Calculated properties

According to LAK ΔSCF on r2SCAN geometries, a Ga atom (neighbours O at 1.83, 1.86, 1.86 and 1.86 Å; nearest metal Zn at 3.02 Å) in amorphous In-Ga-Zn-O (In:Ga:Zn = 2:1:2) (defect-free, melt-quenched sample 2) (remark: not checked against measurements; a learned potential made the glass) has an EB(Ga 2p) − ⟨EB(Ga 2p, defect-free film)⟩ of -0.01 eV.
According to RPBE//r2SCAN+rVV10, the etch step (*O)2SiF2 + HCl(g) + H2O(g) → (*O)SiClF2 + *OH + H2O(g) (HCl breaking the Si-O back bond, with H2O as the proton's relay; once the site has reacted with 1 HF) on amorphous SiO2 with 4.1 OH per nm² (at a site where one Si atom starts bonded to F at 1.57, F at 1.58, O at 1.59, O at 1.61 Å, 1.45 nm² cell) (remark: r2SCAN+rVV10 missed its lab check on barriers; one patch of a glass that a learned potential made; one site of one small amorphous model; the surface is metastable, as it has a lower form) has an activation energy from the adsorbed state of 1.12 eV, a transition-state energy relative to the separated reactants of 0.71 eV, a reverse barrier from the adsorbed products of 0.70 eV and an overall activation barrier including product desorption (maximum energy increase from any state to a subsequent one) of 1.12 eV.
At the r2SCAN+rVV10 level, the reaction H* + H* → H2(g) (recombinative desorption) at two top atoms that surface each other across a trough (Si-H and Si-H) on (110) face of silicon capped with hydrogen atoms (periodic surface cell, 1.25 nm²) (remark: not checked against measurements) shows an energy of reaction to the separated products of 2.28 eV, an energy change of reaction up to the adsorbed products of 2.26 eV and an energy of desorption of the gaseous product of 0.02 eV.
According to DFT-LDA, ZrO2:(Zn,W) in the polar Pca2₁ phase, on 3.12% and 3.12% of cation sites respectively (cell and ions relaxed to zero stress, single Zr30ZnWO64 SQS cell, single-domain state, 1 along the long axis, 3 along P measured from the fluorite phase) (remark: not checked against measurements) has a d33 piezoelectric coefficient of -3.4 pm/V, a d31 piezoelectric coefficient of -1.9 pm/V, a d32 piezoelectric coefficient of -2.8 pm/V, a d15 piezoelectric coefficient of -2.4 pm/V, a d24 piezoelectric coefficient of 9.0 pm/V and a film piezoelectric modulus d33,f under substrate clamping, along c of -5.05 pm/V.
According to r2SCAN+rVV10, a ferroelectric o-phase (Pca21) Hf0.5Zr0.5O2 (001) layer between two grounded Ti-terminated TiN (111) contacts (8 cation planes thick, ordered alloy, rock-salt TiN strained to fit the film, abrupt single-domain model, polarization counted from cubic fluorite, with 1/2 F added for each outermost cation at its top interface, polarized away from the top interface, planes counted from the interface that the polarization points away from) (remark: not checked against measurements) has an average Bader charge of the cations in cation plane 1 of 2.41 e, an average Bader charge of the cations in cation plane 2 of 2.67 e, an average Bader charge of the cations in cation plane 3 of 2.67 e, an average Bader charge of the cations in cation plane 4 of 2.67 e, an average Bader charge of the cations in cation plane 5 of 2.67 e and an average Bader charge of the cations in cation plane 6 of 2.63 e.
According to HSE06 on r2SCAN geometries, a Ga atom (bonded to 4 O; 3.91 Å from the defect) at an O vacancy (charge +2; the missing O was bonded to 2 In and 2 Zn; nearest metals In at 2.0 Å, In at 2.2 Å, Zn at 2.7 Å, Zn at 3.2 Å and Zn at 3.7 Å) in amorphous In-Ga-Zn-O (In:Ga:Zn = 1:3:2) (remark: such values missed their lab check; a learned potential made the glass) has a C_Q(⁷¹Ga) of 15.1 MHz.
According to r2SCAN+rVV10, polar orthorhombic (Pca21) HfO2 with Nb on 12.5% of the cation sites and N on 6.25% of the anion sites (unstressed, a single quasi-random Hf28Nb4O60N4 supercell, uniform P reversal in which polar and spacer layers trade places) has a transition-state cell volume normalised by the number of cation sites of 34.93 Å^3 and a calculated band gap (at the transition state) of 3.1 eV.
According to LAK on r2SCAN geometries, an O atom (bonded to 3 In and 1 Zn; 2.89 Å from the defect) at interstitial H (charge -1; as H on metal; nearest metals In at 1.8 Å, In at 2.5 Å, In at 2.9 Å, Zn at 3.3 Å and Zn at 3.5 Å) in amorphous In-Ga-Zn-O (In:Ga:Zn = 4:1:1) (remark: such values missed their lab check; a learned potential made the glass; usually not the lowest form at this charge; includes a lasting rearrangement of the glass) has a ¹⁷O quadrupole coupling constant (C_Q) of -2.46 MHz.
At the r2SCAN + transition-state theory with r2SCAN vibrations level, cubic intermetallic Al2La (Fd-3m) (Al excess of 0.2 at.%) (remark: this method missed its lab check on diffusion in compounds; a lower path may exist) shows a -d ln D/d(1/kBT) at 300 °C, D being the net-transport (not tracer) diffusivity of Al of 1.71 eV, a log10 of the mass-transport (non-tracer) diffusion coefficient of Al in cm²/s at 100 °C of -29.9, a log10 of the mass-transport (non-tracer) diffusion coefficient of Al in cm²/s at 300 °C of -21.8, a log10 of the mass-transport (non-tracer) diffusion coefficient of Al in cm²/s at 400 °C of -19.5, a frequency factor D0 for net Al transport (not the tracer value) of 2e-07 cm²/s and an activation volume for net-transport (non-tracer) diffusion of Al of 0.86 atomic volumes.
According to ωB97M-V//ωB97X-D3(BJ), the gas-phase dissociation Ga(SMe)3⁻ → Ga(SMe)2⁻ + SMe (remark: not checked against measurements) has an energy change on dissociation at 0 K of 1.88 eV.
According to r2SCAN+rVV10//rev-vdW-DF2, the reaction SiH3N(C(CH3)(NCH3))(CH3)* → Me-amd* + SiH3* on Sc/Si-terminated ScSi(010) (axes c < a < b) (Me-amd: N,N'-dimethylacetamidinate) (remark: not checked against measurements; the program warned about an electronic state) has a ΔE of reaction with adsorbates at infinite separation of -0.91 eV.
According to BEEF-vdW on rev-vdW-DF2 geometries, an ordered monolayer of the thiol C10H5F17S (R-SH → RS* + ½ H2, R = 1H,1H,2H,2H-perfluorodecyl) on clean Cu(111) single-crystal surface (packing density 2.6 molecules/nm², 1 per supercell) (remark: this kind of calculation missed its lab check; without the metal adatoms that real thiolates bind; such changes were mostly too negative) has a work function change upon coating of -0.03 eV.